Computed values

Tl2Se (P31m)
functional: HSE06+D3
heat of formation: -0.36 eV atom⁻¹
experiment: Tl2Se (phase not stated): formation enthalpy = -94.1 kJ/mol (298.15 K)

BiPaO4 (I4_1/amd)
functional: hybrid DFT (HSE06)
heat of formation: -2.69 eV atom⁻¹

Cu4Fe2O5 (Pc)
functional: r2SCANh
heat of formation: -1.03 eV atom⁻¹

Cu2PdGeO5 (Cmc21)
functional: DFT (r2SCAN)
heat of formation: -1.04 eV atom⁻¹

Li2HfTeO6 (R3)
functional: r2SCAN+rVV10
heat of formation: -2.38 eV atom⁻¹

SrGa2Sn3 (Pnma)
functional: DFT (r2SCAN)
heat of formation: -0.35 eV atom⁻¹

ScPt2Ga4 (R-3m)
functional: DFT-PBEsol
heat of formation: -0.77 eV atom⁻¹

HfGeAs2 (P2_1/m)
functional: r2SCAN+rVV10
heat of formation: -0.54 eV atom⁻¹

CaTi5Ag (Cmc21)
functional: DFT (r2SCAN)
heat of formation: -0.05 eV atom⁻¹

CaLaO2 (P-3m1)
functional: DFT (r2SCAN)
heat of formation: -3.11 eV atom⁻¹

Y3GeTaCl5 (P2_1/m)
functional: r2SCAN+rVV10
heat of formation: -1.92 eV atom⁻¹

Nb3W3Mn7 (R3m)
functional: DFT (r2SCAN)
heat of formation: 0.02 eV atom⁻¹

BiSnCl5 (P2_1/c)
functional: DFT (r2SCAN)
heat of formation: -1.15 eV atom⁻¹

NaOsO3 (R-3)
functional: DFT (r2SCAN)
heat of formation: -1.41 eV atom⁻¹

Sr3Er2Ru12O36 (Pm)
functional: DFT (r2SCAN)
heat of formation: -1.54 eV atom⁻¹

6H-BaTiHO2
functional: DFT (r2SCAN)
heat of formation: -2.47 eV atom⁻¹

CoGaSb2 (P-1)
functional: r2SCAN+rVV10
heat of formation: 0.06 eV atom⁻¹

CaSi2B2O8 (P-1)
functional: DFT (r2SCAN)
heat of formation: -2.83 eV atom⁻¹

KMgCoFe3O8 (P3)
functional: hybrid DFT (HSE06)
heat of formation: -1.61 eV atom⁻¹

SrNb2O5 (Pmmm)
functional: DFT (r2SCAN)
heat of formation: -2.80 eV atom⁻¹

TiRu2P3 (R-3m)
functional: r2SCAN+rVV10
heat of formation: -0.61 eV atom⁻¹

Ti4Mo2Mn7 (R-3m), nonmagnetic calculation
functional: DFT (r2SCAN)
heat of formation: 0.01 eV atom⁻¹

BaCo4F12 (C2/m)
functional: r2SCAN+U
heat of formation: -2.55 eV atom⁻¹

Ba5Ti4Ge(BO3)10 (C2/c)
functional: r2SCAN+rVV10
heat of formation: -3.00 eV atom⁻¹